According to HSE06 hybrid DFT, Pr2MgCrO6 [P-1] (remark: 4f levels left out) has a calculated minimum direct energy gap of 2.50 eV.
At the r2SCAN meta-GGA level, BaTe2O7 [Imma] shows a calculated minimum direct energy gap of 1.71 eV.
According to HSE06 hybrid DFT, SmCrS3 [Pnma] (remark: 4f levels left out) has a calculated minimum direct energy gap of 1.06 eV.
At the HSE06+D3 level, HgWI6 [P-1] shows a calculated minimum direct energy gap of 0.61 eV and a crystallographic density Dx of 6.94 g cm⁻³.
At the r²SCAN+rVV10 level, Si3ON3Cl [Pca21] (no spin) shows a calculated minimum direct energy gap of 5.79 eV.
At the r2SCAN meta-GGA level, Ca3Zn2O5 [Cmc21] shows a calculated minimum direct energy gap of 1.62 eV.
At the HSE06 hybrid DFT level, ordered Mg0.25Cd0.75Te [P-43m] shows a calculated minimum direct energy gap of 2.00 eV.
According to HSE06 hybrid DFT, BaPbZr2O6 [R3] has a calculated minimum direct energy gap of 5.06 eV.
At the r2SCAN meta-GGA level, Ca3Se4 [P-3m1] shows a calculated minimum direct energy gap of 1.63 eV.
At the HSE06 hybrid DFT level, K3BSe3 [P21/m] shows a calculated minimum direct energy gap of 3.21 eV and a calculated Eg (with SOC) of 3.08 eV.
According to HSE06 hybrid DFT, Ni7Fe2Si3O16 [R3m] has a calculated minimum direct energy gap of 3.03 eV.
At the HSE06 hybrid DFT level, Al3Sn2F17 [Cm] shows a calculated minimum direct energy gap of 6.33 eV.
At the HSE06 hybrid DFT level, Cs5Au5HgBi4 [C2/m] shows a calculated minimum direct energy gap of 1.38 eV and a calculated Eg (with SOC) of 1.03 eV.
At the r²SCAN+U+rVV10 level, FeWBr3Cl3 [Pmma] shows a calculated minimum direct energy gap of 0.87 eV.
At the HSE06 hybrid DFT level, CrO2 [Pmmn] shows a calculated minimum direct energy gap of 1.32 eV.
At the HSE06 hybrid DFT level, ScCrO3 [Pnma] shows a calculated minimum direct energy gap of 4.34 eV.
According to HSE06+D3, Cu(OH)Br [P21/c] has a calculated minimum direct energy gap of 2.53 eV and a crystallographic density Dx of 4.87 g cm⁻³.
According to r²SCANh, Zn7Fe2O10 [R3m] has a calculated minimum direct energy gap of 2.57 eV, a crystallographic density Dx of 5.58 g cm⁻³ and a signed distance to the hull of all other phases (positive above) of 32 meV atom⁻¹.
According to HSE06+D3, In4Sb3As [P-43m] has a calculated minimum direct energy gap of 0.43 eV, a crystallographic density Dx of 5.87 g cm⁻³ and a signed distance to the hull of all other phases (positive above) of 17 meV atom⁻¹.
According to HSE06 hybrid DFT, CsAgI2 [C2/c] has a calculated minimum direct energy gap of 3.56 eV.
At the HSE06 hybrid DFT level, Ba3Sb2O8 [R-3m] shows a calculated minimum direct energy gap of 4.72 eV, a crystallographic density Dx of 5.68 g cm⁻³ and a signed distance to the hull of all other phases (positive above) of 62 meV atom⁻¹.
According to r²SCAN+rVV10, Cu2SnO5 [C2/c] has a calculated minimum direct energy gap of 0.70 eV.
According to HSE06 hybrid DFT, Fe2AlIrO6 [Pnnm] has a calculated minimum direct energy gap of 1.81 eV.
At the B3LYP level, Ta3N3SeS2 [C2/m] shows a calculated minimum direct energy gap of 1.70 eV, a calculated Eg (with SOC) of 1.54 eV, a crystallographic density Dx of 5.56 g cm⁻³ and a signed distance to the hull of all other phases (positive above) of -2 meV atom⁻¹.